Simulation summary

crystal; space group; functional; result
trigonal NpU2O6; P-3m1; r2SCAN+U; "Bader partial charge averaged over U sites 2.64 e; Bader partial charge averaged over Np sites 2.56 e; Bader partial charge averaged over O sites -1.31 e"
monoclinic Cu2Zr4S; C2/m; r²SCAN; "Bader partial charge averaged over Zr sites 1.24 e; Bader partial charge averaged over Cu sites -1.58 e; Bader partial charge averaged over S sites -1.80 e"
PdIr5S8; F-43m; r²SCAN; "Bader partial charge averaged over Pd sites 0.25 e; Bader partial charge averaged over Ir sites 0.54 e; Bader partial charge averaged over S sites -0.37 e"
rhombohedral Rh3GaNa4S8; R-3m; r²SCAN; "Bader partial charge averaged over Na sites 0.86 e; Bader partial charge averaged over Ga sites 1.33 e; Bader partial charge averaged over Rh sites 0.64 e; Bader partial charge averaged over S sites -0.83 e"
tetragonal Ga4Au3RhSr2; P-4m2; r²SCAN; "Bader partial charge averaged over Sr sites 1.43 e; Bader partial charge averaged over Rh sites -0.68 e; Bader partial charge averaged over Au sites -1.15 e; Bader partial charge averaged over Ga sites 0.31 e"
triclinic C14H12N2O10Pd; P-1; r2SCAN+rVV10; "Bader partial charge averaged over N sites -1.27 e; Bader partial charge averaged over H sites 0.39 e; Bader partial charge averaged over Pd sites 0.93 e; Bader partial charge averaged over C sites 0.65 e; Bader partial charge averaged over O sites -1.22 e"
monoclinic C9H14N2O7; P21; r2SCAN+rVV10; "Bader partial charge averaged over C sites 0.68 e; Bader partial charge averaged over H sites 0.35 e; Bader partial charge averaged over O sites -1.20 e; Bader partial charge averaged over N sites -1.32 e"
monoclinic Sn3Tl2I8; C2/m; r2SCAN+rVV10; "Bader partial charge averaged over Tl sites 0.62 e; Bader partial charge averaged over Sn sites 0.98 e; Bader partial charge averaged over I sites -0.52 e"
orthorhombic Y2O2(CO3) (yttrium oxycarbonate); Cmcm; r²SCAN; "Bader partial charge averaged over Y sites 2.27 e; Bader partial charge averaged over C sites 2.38 e; Bader partial charge averaged over O sites -1.38 e"
trigonal NpMnNaBr6; P-31c; r2SCAN+U; "Bader partial charge averaged over Na sites 0.89 e; Bader partial charge averaged over Mn sites 1.37 e; Bader partial charge averaged over Np sites 2.01 e; Bader partial charge averaged over Br sites -0.71 e"
trigonal Bi2Sr2S5; P-3m1; r2SCAN+rVV10; "Bader partial charge averaged over Sr sites 1.51 e; Bader partial charge averaged over Bi sites 1.35 e; Bader partial charge averaged over S sites -1.14 e"
Ba2PdGa3Sn4; P-4m2; r²SCAN; "Bader partial charge averaged over Ba sites 1.27 e; Bader partial charge averaged over Pd sites -0.79 e; Bader partial charge averaged over Ga sites -0.24 e; Bader partial charge averaged over Sn sites -0.26 e"
Cs6PtCl2; Pnnm; r2SCAN+rVV10; "Bader partial charge averaged over Cs sites 0.54 e; Bader partial charge averaged over Pt sites -1.45 e; Bader partial charge averaged over Cl sites -0.90 e"
VRhPdZn; P4mm; r²SCAN; "Bader partial charge averaged over V sites 1.15 e; Bader partial charge averaged over Rh sites -0.83 e; Bader partial charge averaged over Pd sites -0.70 e; Bader partial charge averaged over Zn sites 0.39 e"
CmTa2O7; C2/m; r²SCAN; "Bader partial charge averaged over Cm sites 2.37 e; Bader partial charge averaged over Ta sites 3.04 e; Bader partial charge averaged over O sites -1.21 e"
tetragonal Ga2AuPt9; P4/mmm; r²SCAN; "Bader partial charge averaged over Pt sites -0.23 e; Bader partial charge averaged over Au sites 0.03 e; Bader partial charge averaged over Ga sites 1.03 e"